tetragonal Ca3GeO5 in I4/mcm, No. 140; r2SCAN meta-GGA (remark: doubtful: two programs disagree under PBEsol); avg. NN distance at the Ge site (4 neighbors) 1.744 Å
Mg2Ge2P3As in C2; HSE06 hybrid DFT; avg. NN distance at the Ge site (4 neighbors) 2.357 Å